compound & system & theory & remark & result \\
\hline
•Si≡C_3 centre near the polar-face 4H-SiC/SiO2 interface & 0.8 Å into the 4H-SiC from interface 1, the Si face, (0001), of 4H-SiC against SiO2, total charge 0, reaction: Si-H + H′2 → Si-H′ + HH′ & DFT (r2SCAN) & one path at one site in one model; an end point may not be fully relaxed; the same calculation in HSE06 missed its lab check & energy of the transition state relative to the neutral passivated site alone and H2 in the gas 2.78 eV \\
Si dangling bond (backed by two O and one Si) with added S near the interface of SiO2 on Si0.75Ge0.25(110) strained to Si & 1.4 Å into the a-SiO2 from interface 1 & TASK & one site in one model; shallow levels aren't counted; a lower structure may be missing; the passivant also bonds to other atoms & stable charge across the gap of Si0.75Ge0.25 -1 e \\
a-GaZnO (Ga:Zn = 1:5) & O atom (neighbours Ga at 1.92 Å (which has 5 O), Zn at 1.95 Å (4 O), Zn at 2.02 Å (4 O), Zn at 2.15 Å (5 O)), pristine, quenched model 1, 1 eV broadening, energies calibrated against the measured ZnO peak & r²SCAN with a full core hole & not checked against measurements; a learned potential made the glass & peak cross-section of the O K-edge absorption (1st of 2 peaks) 1.54 Mb; peak cross-section of the O K-edge absorption (2nd of 2 peaks) 0.51 Mb \\
aqueous acid attack by H3O⁺ on cluster-modeled Nb2O5 (NbO(OH)2-ONbO(OH)2) with hydrolytic Nb-O bond rupture & with 3 extra water molecules treated explicitly, 1 mol L⁻¹ etchant, via hydrolysis & r²SCAN-D4/SMD//B3LYP-D4 & this method missed its lab check; includes the metal's uptake of water; the metal may hold too few waters; forms with a further bridge, which can be much lower, were left out & Gibbs energy of the reactant complex relative to the separated reactants (25 °C) -20.7 kJ/mol; Gibbs energy of the transition state relative to the separated reactants (Nb-O breaks, 25 °C) 7.9 kJ/mol; Gibbs energy of the product complex relative to the separated reactants (25 °C) 0.0 kJ/mol \\